At the r²SCAN+SOC level, InGa2 (space group I4/mmm, no. 139) shows a formation energy from the elements of 0.12 eV per atom. At the PBEsol level, Sc2Pd2Pb (space group P4/mbm, no. 127) ((110) biaxial strain, ε = -3%) (remark: doubtful) shows an electronic density of states near the Fermi level (within about 0.2 eV) of 0.436 states/eV per atom. According to PBEsol, fct FePt (external pressure of 4 GPa) has a ΔV/V_0 of -1.621 %. According to HSE06, Sr2CuPd3P4 (space group P-4m2, no. 115) (constrained to the Sr2CuNi3P4 lattice) has a calculated band gap E_g of 0.00 eV. According to rev-vdW-DF2, H5NCl2 (space group Imm2) has a minimum optical phonon frequency ω_min at the Γ point (imaginary modes negative) of 91.82 cm⁻¹. According to r2SCAN, ZrV2SiC4 (space group P3m1, no. 156) has a mean atomic volume of 12.2 A^3/atom. According to PBEsol+SOC, MnRhPd6 (space group P4/mmm) (remark: doubtful) has an electronic density of states near the Fermi level (within about 0.4 eV) of 1.340 states/eV per atom, a largest atomic spin magnetic moment of 3.789 Bohr magnetons and a magnitude of the largest atomic orbital magnetic moment of 0.055 Bohr magnetons. At the r2SCAN level, LiAgC2 (space group P-6m2, no. 187) ((0001) biaxial strain, ε = -1.5%) shows a calculated E_g^dir of 2.363 eV. At the PBEsol+D3(BJ) level, C14H12N2O4 (space group P-1) (at 6 GPa) (remark: doubtful) shows a direction-averaged hole mass m_h (harmonic mean) of 5.253 mₑ. At the PBEsol level, BaCa2Hg4 (space group Immm, no. 71) shows a formation energy from the elements of -0.56 eV per atom. At the HSE03 level, Ni2PtAl3 (space group P3m1, no. 156) shows a calculated band gap E_g of 0.00 eV. At the r2SCAN level, Ti3Ni4Ge4 (space group Immm, no. 71) (external pressure of 3 GPa) shows a mean atomic volume of 13.5 A^3/atom.